h-boron nitride (P63/mmc, #194), Mg(B)-H(i) associate, at the measured lattice, charge +1, spin 1/2, about C1 symmetry, nucleus: B with 3 N at 1.44 to 1.45 Å, 1.44 Å from the atom with the most spin by r²SCAN on HSE06 geometries => boron-11 quadrupole coupling constant (QCC) 3.69 MHz, Voronoi spin population of the atom 0.002 electrons